| compound | symmetry | system | functional | remark | result |
|---|---|---|---|---|---|
| amorphous HfO$_{2}$ surface bearing 6.7 OH groups per nm² | - | reaction O-[C4H12NSi]* + HfCp2Cl2 → O-Hf(C5H5)2Cl* + [C4H12NSi]Cl (HfCp2Cl2 = dichlorobis(cyclopentadienyl)hafnium) at a full inhibitor layer of bis(dimethylamino)dimethylsilane (bound by SiMe2(NMe2)2 + H* → SiC4H12N* + C2H7N; 1.7 per nm²), less one molecule per cell,, 1.19 nm² cell | rev-vdW-DF2//r2SCAN+rVV10 | not checked against measurements; one patch of a glass that a learned potential made | reaction energy to the adsorbed products, relative to the separated reactants 1.00 eV; ΔE$_{rxn}$ (separated reactants → separated products) 0.71 eV |
| polar orthorhombic (Pca21) Hf0.75Zr0.25O2 | - | stress-free, one quasi-random Hf24Zr8O64 cell, uniform polarization reversal with the polar and spacer layers swapping roles | LDA | not checked against measurements | spontaneous polarisation along c, taken as half the switched charge 56.7 μC/cm2 |
| gaseous AlCl2(NEtMe) | - | name: dichloro(ethylmethylamido)aluminium | PBE0-D3(BJ)//ωB97X-D3(BJ) | - | ionisation energy (vertical) 8.61 eV |
| one He atom on free-standing monolayer h-BN with a four-atom hole (one N and its three neighbours) whose 6 rim atoms each carry one H | - | - | RPBE-D3(0) on r2SCAN+rVV10 geometries | r2SCAN+rVV10 missed its lab check on the few such cases measured | energy of the physisorbed state relative to the separated adsorbate and surface -0.030 eV |
| pristine MgO (100) facet | - | surface Mg atom (bonded to 5 O; 2.2 Å below the adsorbate-free surface's top heavy atom) beside intact adsorbed SiCl4, coverage 0.71 per nm² | PBEsol ΔSCF on r2SCAN+rVV10 geometries | its lab check passed, but had no case like this; its calibration, in a metal, may not carry over; a bond of the surface opens | binding energy E$_{b}$ of the magnesium 2p3/2 level with respect to the vacuum level of the surface without adsorbates (calibrated to one measured line) 53.48 eV |
| Ir(111)-(2×2) with 0.25 ML of O in fcc sites | - | O atom (bonded to 3 Ir of the surface) of reacted O3 (split into O2 (on Ir) and O (on Ir)), coverage 0.98 per nm² | PBEsol ΔSCF on r2SCAN+rVV10 geometries | other products may be lower | O 1s core-level binding energy (CLBE, Fermi-level reference, aligned to one measured peak) 530.44 eV |
| TaN (tantalum nitride) | #187 | unsupported (10$\bar{1}$0) film with a thickness of 1.78 nm, made, 14 atomic layers, unlike faces with the top one Ta-terminated, 300 K, current along [0001] | r2SCAN | not checked against measurements | G$_{ball}$/W (ΔE$_{F}$ = -0.2 eV) 9.20 G₀/nm; G$_{ball}$/W (ΔE$_{F}$ = -0.1 eV) 8.42 G₀/nm; G$_{ball}$/W (ΔE$_{F}$ = +0.1 eV) 5.23 G₀/nm; G$_{ball}$/W (ΔE$_{F}$ = +0.2 eV) 4.11 G₀/nm |
| the gas-phase dissociative ionization e⁻ + SnMeCl3 → SnCl3 + CH3⁺ + 2 e⁻ | - | - | PBE0-D3(BJ)//ωB97X-D3(BJ) | not checked against measurements | thermodynamic threshold (T = 0 K) 12.79 eV |
| amorphous-phase InGaZnO$_{4}$ | - | O atom (bonded to 1 In, 1 Ga and 1 Zn; 2.78 Å from the defect) at interstitial H (charge -1; as a hydroxyl; nearest metals Ga at 2.5 Å, In at 2.7 Å, In at 2.9 Å, In at 2.9 Å and Zn at 3.0 Å) | HSE06 on r2SCAN geometries | such values missed their lab check; a learned potential made the glass; it may ionize in a larger cell; metals trap two of the electrons, and in HSE06 such forms are almost never as stable as charge +1; includes a lasting rearrangement of the glass | ¹⁷O C_Q 4.88 MHz |
| Al-terminated θ-CuAl$_{2}$(001) with adsorbed cyclo[CH$_{2}$CH$_{2}$CH$_{2}$CH$_{2}$CH$_{2}$CH$_{2}$CHCH] | - | - | detailed balance with unit sticking on optB88-vdW//rev-vdW-DF2 | the same calculation in rev-vdW-DF2 missed its lab check on binding energies | base-10 logarithm of the desorption rate constant in s⁻¹ at 200 °C 4.7; base-10 logarithm of the desorption rate constant in s⁻¹ at 300 °C 7.1; base-10 logarithm of the desorption rate constant in s⁻¹ at 400 °C 8.7 |
| polar orthorhombic (Pca21) HfO2 with Se on 6.25% of the anion sites | - | stress-free, Hf32O60Se4 cell, lowest unconstrained path found for polarization reversal in 32 formula units | r2SCAN+rVV10 | - | volume per cation site at the transition state 34.58 Å^3; calculated electronic band gap (at the transition state) 2.7 eV |
| amorphous phase of In-Ga-Zn-O with 2:1:1 cation stoichiometry | - | In atom (bonded to 5 O at 2.06 to 2.23 Å), defect-free, quenched sample 7 | LAK on r2SCAN geometries | such values missed their lab check, which had only other elements; a learned potential made the glass | quadrupole coupling constant C_Q of ¹¹⁵In 152 MHz |
| gaseous SrBr2 | - | name: strontium dibromide | ωB97X-D3(BJ) | - | vibrational wavenumber in the harmonic approximation (mode 1 out of 3, lowest first) 12 cm-1; vibrational wavenumber in the harmonic approximation (mode 2 out of 3, lowest first) 177 cm-1; vibrational wavenumber in the harmonic approximation (mode 3 out of 3, lowest first) 266 cm-1 |
| wurtzite AlN with Hf on 2.08% of the cation sites and C on 2.08% of the anion sites | - | stress-free, one quasi-random Al47HfCN47 cell, single domain | r2SCAN+rVV10 | - | frozen-ion piezoelectric stress coefficient e33 -0.42 C/m2; ion-relaxation contribution to e33 2.15 C/m2; elastic constant C33 without internal-strain relaxation 465 GPa |
| amorphous phase of In-Ga-Zn-O with 3:1:1 cation stoichiometry | - | In atom (bonded to 5 O at 2.07 to 2.22 Å) (the lower in coupling of 2 such), defect-free, quenched sample 2 | HSE06 on r2SCAN geometries | such values missed their lab check, which had only other elements; a learned potential made the glass | quadrupole coupling constant C_Q of ¹¹⁵In 165 MHz |
| the gas-phase ion-pair formation e⁻ + FeH(CO)2 → Fe(CO)2⁺ + H⁻ + e⁻ | - | - | CCSD(T)//ωB97X-D3(BJ) | not checked against measurements; a ground state's spin is unsure | thermodynamic threshold (T = 0 K) 8.15 eV |
| an adlayer of NH2 on Co/Si-terminated CoSi2(110) | - | 1.21 nm² cell | rev-vdW-DF2 | not checked against measurements | mean reaction energy per adsorbate for forming the adlayer from NH$_{3}$(g) and H$_{2}$(g), at 0.8 nm⁻² -1.04 eV; mean reaction energy per adsorbate for forming the adlayer from NH$_{3}$(g) and H$_{2}$(g), at 3.3 nm⁻² -0.94 eV; mean reaction energy per adsorbate for forming the adlayer from NH$_{3}$(g) and H$_{2}$(g), at 4.9 nm⁻² -0.90 eV; mean reaction energy per adsorbate for forming the adlayer from NH$_{3}$(g) and H$_{2}$(g), at 6.6 nm⁻² -0.76 eV; mean reaction energy per adsorbate for forming the adlayer from NH$_{3}$(g) and H$_{2}$(g), at 8.2 nm⁻² -0.65 eV; mean reaction energy per adsorbate for forming the adlayer from NH$_{3}$(g) and H$_{2}$(g), at 9.9 nm⁻² -0.55 eV |
| bare Mo(110) | - | reaction BuPO3H2 → O2P(OH)Bu* + H* (by O-H scission; BuPO3H2 = butylphosphonic acid), 1.12 nm² cell | optB88-vdW//r2SCAN+rVV10 | r2SCAN+rVV10 missed its lab check on barriers | activation barrier relative to the adsorbed state 0.14 eV; E$_{TS}$ − E(separated reactants) -1.70 eV |
| amorphous phase of In-Ga-Zn-O with 2:1:2 cation stoichiometry | - | O atom (neighbours Ga at 1.82 Å (which has 4 O), Zn at 1.88 Å (4 O), In at 2.13 Å (6 O)), defect-free, quenched sample 2 | r2SCAN ΔSCF | not checked against measurements; a learned potential made the glass | XPS chemical shift ΔE$_{b}$ of the O 1s level relative to its mean in the defect-free film 0.32 eV |
| OSiO adsorbed on Al/Rh-terminated RhAl(110) | - | - | rev-vdW-DF2 | - | Bader charge on the adsorbate (net) -1.01 e; adsorbate-induced work function change, one adsorbate per 1.01 nm² 0.45 eV; upper end of the adsorbate's harmonic vibrational spectrum 1000 cm-1 |
| gaseous InH2(PMe3) | - | name: dihydrido(trimethylphosphine)indium | ωB97M-V//ωB97X-D3(BJ) | not checked against measurements | adiabatic ionization energy 5.22 eV |
| Sb substituting for N in free-standing single-layer h-BN | - | - | HSE06 | depends on the cell's size; not checked against measurements | formation energy when neutral (from solid Sb and N2 gas) 6.30 eV |
| gas-phase dissociative electron attachment e⁻ + GeH3(NEt2) → GeH3 + NEt2⁻ | - | - | ωB97M-V//ωB97X-D3(BJ) | not checked against measurements | thermodynamic threshold (T = 0 K) 2.26 eV |
| subsurface H_i in TiSi$_{2}$(111) (C54 phase, Si termination) | - | axes a < b < c, the most weakly bound atom of an adsorbed layer of 10.3 H atoms/nm² (7 per cell), with the others left on the surface, most stable site up to 2.15 Å deep | rev-vdW-DF2 | the clean surface is partly reconstructed; the layer reconstructs the surface, and other reconstructions may be lower | maximum displacement of a substrate atom due to all H atoms in the supercell 1.15 angstrom; substrate distortion energy E$_{dist}$ per cell from all hydrogen atoms combined 1.45 eV |